Simulation summary

[HSE06] an O vacancy with added 2 F near the interface of amorphous ZrO2 on amorphous Al2O3, 0.1 Å into the amorphous Al2O3 from interface 1 (remark: one site in one model; the glass itself may hold the carrier; a nearby site is lower; a lower state of another sort isn't counted; includes a wider rearrangement of the stack; involves a charge at which the stack's own anions bond to each other; its depth differs with its charge; this method missed its lab check): E(+2/0) − E_V, with E_V of amorphous ZrO2 = 0.89 eV